Computed values

At the r2SCAN+rVV10 level, V5Te4 in C2/m shows a formation enthalpy of -0.55 eV atom⁻¹.
According to r²SCAN, Li6Cu5AuAs2OCl2 in P4/mmm has a bulk modulus of 52 GPa.
At the r²SCAN level, the (211) surface of monoclinic Be3Li4O5 in C2 (remark: may be polar) shows a γ_surf of 0.84 J m⁻².
According to r²SCAN, tetragonal Sn4Sc3B in I-4m2 has a formation enthalpy of -0.35 eV atom⁻¹.
At the r²SCAN level, AuTaO4 in Pmma shows a volume of 13.9 Å³ per atom.
At the r2SCAN+rVV10 level, orthorhombic GaInSb4 in F222 shows a volume of 31.2 Å³ per atom.
According to Slack's formula on r2SCAN's elastic constants, orthorhombic Li2B3O4N in Cmc2_1 has a κ_lat at room temperature from Slack's equation of 20.3 W/m·K.
According to r2SCANh, tetragonal RuGaO4 in I4_1md has a net magnetization of 0.00 μB/atom.
According to r²SCAN, hexagonal Fe3Mn3Si2B in P-62m has a volumetric mass density of 6.57 g/cm^3, an E_compound − E_competing phases of 19 meV atom⁻¹, a crystal binding energy relative to isolated atoms of 4.68 eV atom⁻¹ and a total DOS at the Fermi energy of 0.63 per eV per atom.
According to r2SCAN+rVV10, Bi2TaO5 in P21/c has a calculated band-gap energy of 1.79 eV.
According to r²SCAN, cubic Sn4CuRu7Fe4 in P-43m has a formation enthalpy of -0.08 eV atom⁻¹.
At the r²SCAN level, tetragonal RuMn2O6 in P4_2/mnm shows a formation enthalpy of -1.74 eV atom⁻¹.
According to r2SCAN+U, Cu5MnO4 in C2/m has a volumetric mass density of 6.50 g/cm^3, an E_compound − E_competing phases of 44 meV atom⁻¹ and a total DOS at the Fermi energy of 0.07 per eV per atom.
According to r²SCAN, ThZr5Ni2 in Amm2 has a bulk modulus of 98 GPa.
According to r2SCAN+rVV10, triclinic NbLaSe4 in P-1 has a volume of 24.5 Å³ per atom.
According to r²SCAN, monoclinic HfPaBiO6 in C2/m has a net magnetization of 0.00 μB/atom.
According to HSE, triclinic Cr3Y2S12 in P-1 has a calculated minimum vertical gap between the valence and conduction bands of 0.98 eV, a volumetric mass density of 3.39 g/cm^3 and an E_compound − E_competing phases of 153 meV atom⁻¹.
According to r²SCAN, LiSc2O3 in Cmmm has a bulk modulus of 175 GPa.
According to HSE, orthorhombic Re2Ti2Ba5O13 in Cmcm has a formation enthalpy of -2.70 eV atom⁻¹.
At the r²SCAN level, orthorhombic VAg2LiO4 in Pmn2_1 shows a volume of 13.2 Å³ per atom.
At the r²SCAN level, triclinic Ag3V4Ba3 in P-1 shows a largest atom-resolved magnetic moment of 1.03 μB, a magnetization of 0.00 T and a Fermi-level spin polarization magnitude of 0.00 %.
According to r2SCAN+rVV10, monoclinic InCuBiSe4 in P2_1/m has a volume of 26.8 Å³ per atom.
At the r2SCAN+U+rVV10 level, FeReF7 in P-1 shows a calculated minimum vertical gap between the valence and conduction bands of 1.47 eV.
At the r²SCAN level, Co5Si3 in P63/mcm shows a volumetric mass density of 7.20 g/cm^3, an E_compound − E_competing phases of 47 meV atom⁻¹, a crystal binding energy relative to isolated atoms of 5.02 eV atom⁻¹ and a total DOS at the Fermi energy of 0.59 per eV per atom.
At the r2SCAN+rVV10 level, triclinic Pb12Cs12B12Se37 in P1 shows a volume of 31.5 Å³ per atom.
According to r2SCAN+DMFT at 600 K with a fixed double counting, paramagnetic, Mo3B2 in P4/mbm has a DMFT spectral gap in the paramagnetic state of 0.0 eV, a ratio of the DMFT effective mass to the band mass of 1.09, a DMFT-calculated electronic heat capacity coefficient per f.u. of 5.8 mJ/(mol K²), a largest DMFT instantaneous on-site magnetic moment (z component) of 1.71 μB and a maximum persistent local magnetic moment along one axis in the paramagnetic state (DMFT) of 0.07 μB.
According to r2SCAN+U, hexagonal FeCaO3 in P6_3/mmc has a volume of 12.2 Å³ per atom.
According to r2SCAN+rVV10, CuCoAuSe3 in P21/c (no spin) has a volume of 17.4 Å³ per atom.
According to r2SCAN+rVV10, hexagonal VNbSe4 in P-6m2 has a formation enthalpy of -0.92 eV atom⁻¹.
At the r²SCAN level, rhombohedral AlMn3TiHf in R3m shows a net magnetization of 0.25 μB/atom.
At the r2SCAN+rVV10 level, trigonal GaBiO2 in P-3 shows a net magnetization of 0.00 μB/atom.
At the r2SCAN+rVV10 level, the (011) surface of triclinic Nb2CuBr2F12 in P-1 shows a γ_surf of 0.19 J m⁻².